Calculated properties

[DFT (PBEsol)] ZrNbC2 [R3m, No. 160]: ΘD (elastic) = 565.3 K
[DFT (PBEsol)] GaAsS3Se [P1, No. 1]: minimum optical phonon frequency ω_min at the Γ point (imaginary modes negative) = 59.29 cm-1, average ε∞ = 7.245, long-wavelength refractive index n∞ averaged over polarisation directions = 2.692
[N12] AlB2-type VB2 [P6/mmm, No. 191], +1.5% uniaxial strain along [0001]: density of states within about 0.2 eV of the Fermi energy = 0.436 states/eV per atom, average Fermi velocity = 4.490 10⁵ m/s, strain energy = 2.619 meV per atom, tension-positive uniaxial stress = 7.502 GPa
[r2SCAN meta-GGA] ZrAgGa2 [P4/mmm], +1.5% biaxial strain in the (001) plane: minimum optical phonon frequency ω_min at the Γ point (imaginary modes negative) = 90.97 cm-1